First-principles data

ZrCd2 (space group I4_1/amd), -0.75% biaxial strain in the (001) plane by r2SCAN → strain normal to the (001) plane 1.045 %
Ce2CuRuSi2 (space group P-4m2), +0.75% biaxial strain in the (001) plane by PBEsol → strain normal to the (001) plane -0.673 %
YFeIrSi2 (space group I-4m2), -2% biaxial strain in the (001) plane by r2SCAN → strain normal to the (001) plane 1.577 %
TiAu4 (space group I4/m), +2% biaxial strain in the (001) plane by r2SCAN → strain normal to the (001) plane -3.163 %
CuPTe3 (space group P42/mnm), -2.25% biaxial strain in the (001) plane by r2SCAN → strain normal to the (001) plane 2.322 %
CdHg4Se5 (space group I-4), -4.5% biaxial strain in the (001) plane by r2SCAN → strain normal to the (001) plane 6.549 %
Ir5CoAl4 (space group P4/mmm), +0.5% biaxial strain in the (001) plane by PBEsol → strain normal to the (001) plane -0.575 %
TbCuAs2 (space group P4/nmm), +0.75% biaxial strain in the (001) plane by PBEsol → strain normal to the (001) plane -0.706 %
Zr4TiMg5 (space group P4/mmm), -1% biaxial strain in the (001) plane by r2SCAN → strain normal to the (001) plane 1.510 %
GeSiC (space group I-4m2), +1.5% biaxial strain in the (001) plane by r2SCAN → strain normal to the (001) plane -1.018 %
Hf5Zn3 (space group P4/mmm), -3% biaxial strain in the (001) plane by r2SCAN → strain normal to the (001) plane 4.619 %
HfZrIr2Co2In2 (space group P-4m2), -2.4% biaxial strain in the (001) plane by PBEsol → strain normal to the (001) plane 3.846 %
YbScRh2Te2 (space group P-4m2), +1% biaxial strain in the (001) plane by r2SCAN → strain normal to the (001) plane -0.781 %
AgGa2PSe2 (space group I-4m2), -0.5% biaxial strain in the (001) plane by HSE06 → strain normal to the (001) plane 0.516 %
CuAl2-type iron distannide, -2.4% biaxial strain in the (001) plane by PBEsol → strain normal to the (001) plane 1.397 %
Sc5CoGa4 (space group P4/mmm), -1% biaxial strain in the (001) plane by PBEsol → strain normal to the (001) plane 1.645 %
BaCuPS4 (space group I-4), +4.5% biaxial strain in the (001) plane by HSE06 → strain normal to the (001) plane -8.123 %
ScNbMnFe (space group P4_2/mmc), +3% biaxial strain in the (001) plane by PBEsol → strain normal to the (001) plane -1.889 %
SnSb2O6 (space group C2/c), -2.4% biaxial strain in the (001) plane by r2SCAN → strain normal to the (001) plane 1.788 %
LaAg2O4 (space group I4_1/a), +1.5% biaxial strain in the (001) plane by r2SCAN → strain normal to the (001) plane -1.160 %
NiAl4 (space group I4/m), +1.2% biaxial strain in the (001) plane by r2SCAN → strain normal to the (001) plane -1.127 %
TiTaO4 (space group I-4m2), -0.8% biaxial strain in the (001) plane by r2SCAN → strain normal to the (001) plane 1.136 %
manganese mononitride (space group I4/mmm), -1% biaxial strain in the (001) plane by PBEsol → strain normal to the (001) plane 0.513 %
HfTiZr4Si4 (space group P4/m), +1% biaxial strain in the (001) plane by r2SCAN → strain normal to the (001) plane -0.835 %
Sr2Pd4As3 (space group I-4m2), -0.5% biaxial strain in the (001) plane by r2SCAN → strain normal to the (001) plane 0.494 %
Y4Ag3Zn (space group P4/mmm), +2% biaxial strain in the (001) plane by r2SCAN → strain normal to the (001) plane -1.998 %
UCo5Si3 (space group P4/mmm), +1.5% biaxial strain in the (001) plane by PBEsol → strain normal to the (001) plane -4.235 %
BaSr3Zr4O12 (space group P-42m), +0.5% biaxial strain in the (001) plane by r2SCAN → strain normal to the (001) plane -0.273 %
AuCu2GaS4 (space group I-42m), -1% biaxial strain in the (001) plane by r2SCAN → strain normal to the (001) plane 1.494 %
Ca5Bi2O2 (space group P4/mmm), +3.6% biaxial strain in the (001) plane by HSE06 → strain normal to the (001) plane -1.507 %
TiVO4 (space group I-4m2), -0.75% biaxial strain in the (001) plane by r2SCAN → strain normal to the (001) plane 1.265 %
Cu3SbTe4 (space group I-42m), +2% biaxial strain in the (001) plane by r2SCAN → strain normal to the (001) plane -2.448 %